Q: What does ωB97M-V//ωB97X-D3(BJ) give for gaseous TiCpH (name: (cyclopentadienyl)hydridotitanium) (remark: a ground state's spin is unsure; more diffuse functions might bind the anion more)?
A: The Ti 3d share of the extra electron's orbital in the relaxed anion is 88 %, the C 2p share of the extra electron's orbital in the relaxed anion is 11 % and the root-mean-square radius of the extra electron's orbital in the relaxed anion is 1.4 Å.

Q: What does r2SCAN+rVV10 give for monolayer MoS2, after replacing 5.7 S per nm² by 2 O each (1.40 nm² cell) (remark: a rebuilt layer, which a real surface needn't reach)?
A: The highest occupied level of the slab (relative to vacuum) is -7.18 eV and the lowest unoccupied level of the slab (relative to vacuum) is -6.41 eV.

Task: estimate the r2SCAN+rVV10 result for the reaction Mg-O + H2O → Mg-OH + H-O of one molecule with one Mg-O bond in glassy MgSiO3 (at one 1.97 Å bond picked for a low transition state and for a low product, with the attacked Mg bonded to 4 O, and the leaving O to 1 Si and 2 Mg at angles of 91° and 141° to the bond, with the molecule beside it, before it reacts) (remark: a learned potential made the glass; other bonds change too).
Answer: Bader charge of the attacked Mg 1.69 e, Bader charge of the leaving O -1.63 e, Bader charge of the molecule's O -1.40 e and Bader charge of the transferred H 0.65 e

Q: What does PBEsol + Landauer transport give for the Σ97 (978)[11-2] symmetric tilt grain boundary in bcc W (remark: the same calculation in r2SCAN missed its lab check)?
A: The specific resistance is 1.30 fΩ m², the mean electron reflection probability is 54.7 % and the Landauer conductance per area is 0.4212 ×10¹⁵ S/m².

Q: What does r2SCAN on r2SCAN+rVV10 geometries give for one triplet O2 molecule in OSG network (SiCOH) of composition Si32C16O48H32 whose bridging units are 25% CH2 (most favorable site in one cell, center to nearest glass atom 2.33 Å before insertion, shortest contact after insertion 2.52 Å for O–H) (remark: not checked against measurements; the glass is a bond-switching model; the search can miss sites where the gas takes an electron or reacts)?
A: The solution energy (from the free gas, negative if bound) is -0.05 eV.

Q: What does HSE06 on r2SCAN geometries give for an O atom (bonded to 4 In; 3.74 Å from the defect) at interstitial H (charge +1; as a hydroxyl; nearest metals In at 2.6 Å, In at 2.6 Å, In at 2.8 Å, In at 2.8 Å and In at 3.5 Å) in non-crystalline In2O3 (remark: such values missed their lab check; a learned potential made the glass)?
A: The quadrupole coupling C_Q of ¹⁷O is -3.16 MHz.

Task: estimate the scalar-relativistic r2SCAN result for the Ar + Pd system (two neutral atoms in free space) (lowest-energy electronic state found).
Answer: energy of the next electron configuration found above the lowest (0.25 Å apart) 0.40 eV, energy of the next electron configuration found above the lowest (0.3 Å apart) 0.71 eV and energy of the next electron configuration found above the lowest (0.4 Å apart) 0.14 eV

Q: What does RPBE ΔSCF on r2SCAN+rVV10 geometries give for a surface Ru atom (bonded to 2 O and 9 Ru, and to Ti of the adsorbate; 1.3 Å below the adsorbate-free surface's top heavy atom) beside reacted TiCl4 (split into Cl3Ti (on O and Ru) and Cl (on Ru)) on 0.25 ML O(hcp)/Ru(0001)-(2×2) (coverage 0.99 × 10¹⁴ cm⁻²) (remark: its lab check passed, but had no case like this; other products may be lower)?
A: The core-level Ru 3d5/2 binding energy (from the Fermi level, calibrated to one measured line) is 279.95 eV and the core-level Ru 3d5/2 binding-energy shift (relative to the substrate's own line) is -0.05 eV.

Q: What does r2SCAN on r2SCAN+rVV10 geometries give for a surface Si atom (bonded to 3 Si, and to Zr of the adsorbate; 0.2 Å below the adsorbate-free surface's top heavy atom; one of 2 alike) beside intact adsorbed ZrCl4 on bare Si(100) in the p(2×2) buckled-dimer reconstruction (coverage 0.85 × 10¹⁴ cm⁻²) (remark: partly dissociated, with a bond stretched by over 18%; at best metastable, as a reacted form is lower)?
A: The Bader charge of Si (ground state) is -0.17 e, the Bader charge of Si (with the core hole, counting its charge) is -1.28 e and the range of the initial-state Si 2p3/2 shifts over the like atoms (highest less lowest) is 0.05 eV.

Q: What does CCSD(T)//ωB97X-D3(BJ) give for the gas-phase reaction e + HfH2Cl2 → HfHCl2 + H⁺ + 2e (remark: not checked against measurements)?
A: The thermochemical threshold energy at 0 K is 16.90 eV.

Task: estimate the r²SCAN result for phosphorus atom in place of scandium at the Σ5 [001](310) symmetric tilt grain boundary in L12 Al3Sc (optimal segregation site, A = 1.06 nm² per solute atom).
Answer: shortest P-Al distance from the solute 2.40 Å, shortest P-Sc distance from the solute 2.62 Å, Bader charge of the P solute -2.38 e and Voronoi volume of the P solute 16.9 Å³

Task: estimate the CCSD(T)//ωB97X-D3(BJ) result for the gas-phase dissociation Mo(CO)2(NH3) → Mo(CO)(NH3) + CO (remark: not checked against measurements; some of this molecule's thresholds have a large triples correction; a ground state's spin is unsure).
Answer: bond dissociation energy at 0 K 1.93 eV

Task: estimate the r2SCAN + a Boltzmann size-effect model result for LuPd2Si2 in I4/mmm, tetragonal ((111) single crystal, transport along [1-10], fully diffuse surface scattering (p = 0)) (remark: not checked against measurements; its bulk resistivity comes from a calculation that missed its lab check).
Answer: square-wire resistivity at 295 K (5 nm wide) 48.3 μΩ cm, square-wire resistivity at 295 K (10 nm wide) 35.9 μΩ cm and square-wire resistivity at 295 K (20 nm wide) 29.0 μΩ cm

Q: What does rev-vdW-DF2 give for AlCl-covered Al/Ni-terminated NiAl(110) (in-plane cell area 0.94 nm²)?
A: The work function (1.1 per nm²) is 5.18 eV, the mean Bader charge per adsorbate (1.1 per nm²) is 0.67 e, the work function (6.4 per nm²) is 4.52 eV, the mean Bader charge per adsorbate (6.4 per nm²) is 0.70 e, the work function (7.5 per nm²) is 4.72 eV and the mean Bader charge per adsorbate (7.5 per nm²) is 0.73 e.

Task: estimate the r2SCAN+rVV10 result for a freestanding ZrO2 membrane with (100) faces and 2 cation layers, derived from the cubic Fm-3m polymorph (symmetry-restricted, without adsorbates) (remark: not checked against measurements).
Answer: energy of the crystal that it was cut from relative to the bulk monoclinic (P21/c) phase 138.1 meV per cation

Q: What does HSE06 on r2SCAN geometries (VASP) give for Na interstitial at the (111) CTB in InP in F-43m, cubic (ortho-twin, in the +1 charge state) (remark: not checked against measurements; uncertain by about 0.005 eV from the potential step across the fault)?
A: The segregation energy (on the lowest site in the fault, negative if bound, from the side of the polar fault on which the guest's energy is lower) is -0.253 eV.